Simulation summary

Re2S3Te (P-1), Cl substituting for S (site 2 of 3), 1 out of 18 | r2SCAN+D3(BJ) | substitutional energy: 1.67 eV
Fe8CoNi intermetallic (P3m1) | MACE-MPA-0 (machine-learned potential) | G_H: 46.82 GPa | Young's modulus (Voigt–Reuss–Hill average): 112.5 GPa | c11: 160.9 GPa | c12: 73.64 GPa | c13: -13.05 GPa | c33: 161.5 GPa
K4Mg4As2BiSb (I4mm) | HSE06 | elastic Debye temperature θ_D: 238.6 K
δ-AuSn (P6_3/mmc), Ni substituting for Au, 1 out of 16 | r2SCAN+rVV10 (remark: doubtful) | density of electronic states g(E) within roughly 0.4 eV on either side of the Fermi level: 0.296 states/eV per atom
Sn4S3Se4Te (R3m), neutral S vacancy, 24-atom cell, from the pure elements | HSE06 (remark: doubtful: it includes the strain energy of another functional's geometry) | E_form: 1.34 eV
TaNb3Ni16Al4 intermetallic (P-43m) | r2SCAN | formation energy: -0.31 eV atom⁻¹
UCuP2 (uranium copper phosphide) (I4/mmm), As substituting for P (4-fold site), 5% As-doped | PBEsol | density of electronic states g(E) within roughly 0.4 eV on either side of the Fermi level: 1.319 states/eV per atom | spin polarisation near the Fermi level: 55.98 % | net magnetic moment of the simulation cell (spin only): 16.55 μB | largest on-site spin moment: 1.412 μB
BaO (barium oxide), film with its surfaces parallel to the (10-10) planes, thickness of about 8 Å, with substitution of the outermost Ba by Ca | HISS+SOC | valence band maximum below the vacuum level: 4.85 eV
Mg15CdRh8 intermetallic (Imm2) | LDA | density of electronic states g(E) within roughly 0.4 eV on either side of the Fermi level: 0.418 states/eV per atom
Ca8N4Se (I-4m2), neutral Ca interstitial, 26-atom cell, from the pure elements | PBEsol | E_form: 1.13 eV
Mg3Zn5S5Se3 (Pm), As substituting for Se (site 3 of 3), 1 out of 6 | LDA (remark: doubtful: it includes the strain energy of another functional's geometry) | substitutional energy: 2.19 eV
K2BaCd2Te4 (potassium barium cadmium telluride) (P-1), Cu substituting for Cd, 1 out of 6 | PBEsol | substitutional energy: 1.36 eV
Rb2PdCl4F2 (C2/m), Co substituting for Pd, 1 out of 4 | r2SCAN | lattice constant a: 11.79 Å | unit-cell parameter b: 6.785 Å | c: 6.926 Å | doped-site bond distance d_avg, averaged over the 2 nearest neighbours: 1.842 Å | relative change in mean atomic volume: -0.510 %
Nb2RhCo intermetallic (P4/mmm), (110) surface plane, t_film = 7.9 Å | LDA | density of electronic states g(E) within roughly 0.2 eV on either side of the Fermi level: 1.105 states/eV per atom
Cr2Pd2Ag3Au intermetallic (Fmmm) | PBEsol | formation energy: 0.13 eV atom⁻¹
Ti5WMn4 intermetallic (P4/mmm), (110) surface plane, t_film = 8.4 Å | r2SCAN (remark: doubtful) | calculated bandgap energy: 0.00 eV